Calculated properties

a-In-Ga-O (cation ratio In:Ga = 2:1), hydroxyl's O at interstitial H (charge +1)
functional: LAK with a full core hole on r2SCAN geometries
remark: such values missed their lab check; a learned potential made the glass; some sites include a lasting rearrangement of the glass
1σ(E$_{centroid}$) for O K-edge XAS over 33 sites: 0.34 eV
centroid of the O K-edge X-ray absorption spectrum between 528 and 548 eV, broadened by 1 eV, aligned to the experimental peak of ZnO and averaged over the 7 sites where O is coordinated by 2 In: 539.21 eV
E$_{centroid}$ (O K-edge XAS, 528–548 eV, 1 eV broadening, calibrated to expt. ZnO peak, avg. of the 4 sites bonded to 2 In + 1 Ga): 539.29 eV
centroid of the O K-edge X-ray absorption spectrum between 528 and 548 eV, broadened by 1 eV, aligned to the experimental peak of ZnO and averaged over the 11 sites where O is coordinated by 3 In: 539.39 eV
E$_{centroid}$ (O K-edge XAS, 528–548 eV, 1 eV broadening, calibrated to expt. ZnO peak, avg. of the 3 sites bonded to 1 In + 1 Ga): 539.46 eV
E$_{centroid}$ (O K-edge XAS, 528–548 eV, 1 eV broadening, calibrated to expt. ZnO peak, avg. of the 7 sites bonded to 1 In + 2 Ga): 539.74 eV

amorphous In-Ga-Zn oxide (In:Ga:Zn = 1:2:1), hydroxyl's O at interstitial H (charge +1)
functional: r2SCAN with half a core hole
remark: such values missed their lab check; a learned potential made the glass; some sites include a lasting rearrangement of the glass
1σ(E$_{centroid}$) for O K-edge XAS over 32 sites: 0.28 eV
centroid of the O K-edge X-ray absorption spectrum between 528 and 548 eV, broadened by 1 eV, aligned to the experimental peak of ZnO and averaged over the 8 sites where O is coordinated by 2 Ga: 540.38 eV
E$_{centroid}$ (O K-edge XAS, 528–548 eV, 1 eV broadening, calibrated to expt. ZnO peak, avg. of the 5 sites bonded to 1 Ga + 1 Zn): 540.28 eV
E$_{centroid}$ (O K-edge XAS, 528–548 eV, 1 eV broadening, calibrated to expt. ZnO peak, avg. of the 3 sites bonded to 2 In + 1 Zn): 539.84 eV
E$_{centroid}$ (O K-edge XAS, 528–548 eV, 1 eV broadening, calibrated to expt. ZnO peak, avg. of the 5 sites bonded to 1 In + 1 Ga): 540.36 eV
E$_{centroid}$ (O K-edge XAS, 528–548 eV, 1 eV broadening, calibrated to expt. ZnO peak, avg. of the 3 sites bonded to 1 In + 1 Ga + 1 Zn): 540.26 eV

amorphous phase of In-Ga-Zn-O with 1:1:2 cation stoichiometry, O atom (of those within 4 Å) whose 1s level changes most at an O vacancy (charge 0)
functional: r2SCAN with a full core hole
remark: such values missed their lab check; a learned potential made the glass; some sites may ionize in a larger cell; some sites aren't minima in HSE06; some sites include a lasting rearrangement of the glass
1σ(E$_{centroid}$) for O K-edge XAS over 32 sites: 0.24 eV
E$_{centroid}$ (O K-edge XAS, 528–548 eV, 1 eV broadening, calibrated to expt. ZnO peak, avg. of the 4 sites bonded to 2 Ga + 1 Zn): 538.74 eV
E$_{centroid}$ (O K-edge XAS, 528–548 eV, 1 eV broadening, calibrated to expt. ZnO peak, avg. of the 3 sites bonded to 1 Ga + 3 Zn): 538.58 eV
E$_{centroid}$ (O K-edge XAS, 528–548 eV, 1 eV broadening, calibrated to expt. ZnO peak, avg. of the 3 sites bonded to 1 In + 1 Ga + 1 Zn): 538.58 eV
E$_{centroid}$ (O K-edge XAS, 528–548 eV, 1 eV broadening, calibrated to expt. ZnO peak, avg. of the 7 sites bonded to 1 In + 1 Ga + 2 Zn): 538.44 eV
E$_{centroid}$ (O K-edge XAS, 528–548 eV, 1 eV broadening, calibrated to expt. ZnO peak, avg. of the 3 sites bonded to 1 In + 3 Zn): 538.69 eV